Computed values

tetragonal HfTiNbPd in P4mm; PET-MAD-S 1.6 (machine-learned potential); second-order elastic constant C44 60.09 GPa; isotropic Poisson ratio (VRH) 0.361; longitudinal sound velocity vl (polycrystalline) 4.295 km/s; transverse acoustic velocity vT in polycrystalline form 2.002 km/s; elastic-constant Debye temperature TD 257.7 K
ZnSiN2 in I-42d, Ga substituting for Zn, 1 in 10; WC; calculated width of the largest electronic gap close to EF 3.096 eV; calculated electronic gap between occupied and empty levels 0.000 eV
tetragonal RhCo8 in I4/mmm; v2-sregTM; magnetic moment per atom 1.63 μB per atom
CsRbHOCl in Cm; r²SCAN+D4; harmonic average of the effective mass of holes over crystal directions 2.317 m_0
triclinic Sn3PtSSe7 in P1, Se-site Cl (site 7 of 7), 1 in 14; rev-vdW-DF2; cell length a 3.820 angstrom; lattice constant b 6.617 angstrom; length of lattice vector c 12.29 angstrom; mean dopant–neighbour distance over the 3 closest atoms 2.801 angstrom; ΔV/V (per-atom volumes) 0.781 %
monoclinic Sn5Ge4Si3 in Cm, neutral Si vacancy (next to 3 Ge and 1 Si), 36-atom cell, from the pure elements; hybrid DFT (HSE06) (remark: doubtful: it includes the strain energy of another functional's geometry); E_f 0.50 eV
hexagonal La3YO6 in P-6m2, O-site F, 1 in 18; DFT (LDA); calculated width of the largest electronic gap close to EF 1.438 eV; calculated electronic gap between occupied and empty levels 0.000 eV
orthorhombic BaNiO2 in Cmcm, Ni-site Ir, 25% Ir; hybrid DFT (HSE06) (remark: doubtful); calculated width of the largest electronic gap close to EF 1.236 eV
orthorhombic Ag2S (silver sulfide) in P212121, (001) face, 10.6 Å film; hybrid DFT (HSE06); E_vac − E_CBM 5.10 eV; vs expt.: Ag2S (P21/c): electron affinity = 3.66 eV
YCuP, (11-20) slab, about 8 Å thick (on the ordered crystal's own axes), with Co for the outermost Cu; HISS; DOS within ~0.2 eV of EF 0.222 states/eV per atom; DOS spin polarization near EF -30.42 %; highest spin moment of any atom 1.740 μ_B
tetragonal La2GeMoO8 in I-4, neutral O vacancy (next to 1 Ge), 24-atom cell; r²SCANh; calculated width of the largest electronic gap close to EF 1.796 eV; calculated electronic gap between occupied and empty levels 1.796 eV
orthorhombic IrB2 (iridium diboride) in Pmmn, (100) face, 7.8 Å film; PET-OMat-S (machine-learned potential); surface energy 1.75 J/m^2